Calculated properties

RhF₆(ads) → RhF₅(ads) + F(ads) on Si-terminated RhSi(011), MnP structure with axes b < a < c, at an Rh precoverage of 20.2 nm⁻², 1.58 nm² cell by rev-vdW-DF2 => Rh-F distance in the transition state (breaking bond) 2.75 Å, magnitude of the transition state's imaginary frequency (rigid slab) 52 cm-1, net Bader charge on the adsorbate in the transition state -1.81 e, zero-point correction to the forward barrier -0.01 eV